Simulation summary

## α-quartz SiO2(0001) with 9.7 geminal silanols per nm², band of the bend of OH bonded to Hf and Si (one mode per cell) at the reacting site after the step O-H* + HfCl4 → O-HfCl3* + HCl, 1.4 nm² cell
r2SCAN+rVV10 results
remark: not checked against measurements; the product may have lower forms
out-of-plane IR intensity per cell: 53 km/mol